First-principles data

## ordered CuGaTe1.5S0.5 in #5, (11-1)-oriented surface, terminated by CuGaTeS over GaTe, from the bulk band edges
DFT-HSE06 results
valence band maximum below the vacuum level: 5.37 eV

## bixbyite In2O3, C_{O}
DFT-HSE06 results
remark: C_O(+6) may not be converged; the host may rearrange around C_O(+4)
(6+/4+) defect level above the top of the valence band: 1.34 eV
(6+/4+) defect level below the bottom of the conduction band: 1.26 eV

## CsOH·2H2O in Pca21, Sr on Cs's site, site 4a at 0.15 0.4 0.39
r2SCAN with HSE06 band edges results
number of unpaired electrons (q = +1): 0.00
number of unpaired electrons (q = 0): 1
number of unpaired electrons (q = -1): 0.00

## Sr6YGa(BO3)6 in #148, (3-2-12)-oriented surface, terminated by O over O and 2 O, from the bulk band edges
DFT-r2SCAN results
E_vac − E_CBM: 0.88 eV